According to LAK, InGaSeTe [P-6m2] has an orientationally averaged effective hole mass (harmonic average) of 0.316 m0.
At the DFT-r2SCAN level, trigonal AlGa3N4 [P3m1] (+0.8% uniaxial strain parallel to [0001]) shows an orientationally averaged effective hole mass (harmonic average) of 0.634 m0, a strain energy of 0.762 meV atom⁻¹ and a tension-positive uniaxial stress of 2.943 GPa.
According to DFT-r2SCAN, rhombohedral LuCsCl2Br2 [R3m] (at 1.5 GPa) has an orientationally averaged effective hole mass (harmonic average) of 1.707 m0.
According to DFT-r2SCAN, monoclinic In2CaSiO6 [Cc] (-3.6% isotropic strain within the (001) plane) (remark: doubtful) has an orientationally averaged effective hole mass (harmonic average) of 2.027 m0.
At the DFT-PBEsol level, monoclinic GaCuBeSe3 [Cc] (-1% isotropic strain within the (001) plane) (remark: doubtful) shows an orientationally averaged effective hole mass (harmonic average) of 0.331 m0.
According to DFT-r2SCAN, Mg2Zn3S5 [I-4m2] (on the lattice of Mg2Cd3S5) has an orientationally averaged effective hole mass (harmonic average) of 0.536 m0.
According to DFT-PBEsol, rhombohedral Zn3MgSTe3 [R3m] has an orientationally averaged effective hole mass (harmonic average) of 0.250 m0, a VRH shear modulus G of 19.27 GPa, a VRH Young's modulus of 51.18 GPa, a C11 of 78.84 GPa and a C12 of 34.32 GPa.
At the DFT-PBEsol level, Mg3Cd2HgTe6 [Cm] (-3% uniaxial strain along [100]) shows an orientationally averaged effective hole mass (harmonic average) of 0.252 m0, a strain energy of 3.383 meV atom⁻¹ and a tension-positive uniaxial stress of -1.013 GPa.
At the r2SCAN-L level, rhombohedral Zn2Hg2CdS5 [R3m] shows an orientationally averaged effective hole mass (harmonic average) of 0.271 m0.
According to DFT-PBEsol, Ga2Si2O7 [C2/m] has an orientationally averaged effective hole mass (harmonic average) of 1.537 m0, a VRH shear modulus G of 60.71 GPa, a VRH Young's modulus of 164.2 GPa, a Poisson's ratio (Hill) of 0.352 and a polycrystalline P-wave velocity of 7.727 km s⁻¹.
At the HSE06+D3 level, monoclinic AlYCl6 [C2] (remark: doubtful) shows an orientationally averaged effective hole mass (harmonic average) of 1.927 m0.
At the r2SCAN+D3(BJ) level, orthorhombic Ti4MgCaO10 [Amm2] (+1% uniaxial strain parallel to [001]) shows an orientationally averaged effective hole mass (harmonic average) of 2.354 m0, a strain energy of 0.449 meV atom⁻¹ and a tension-positive uniaxial stress of 1.046 GPa.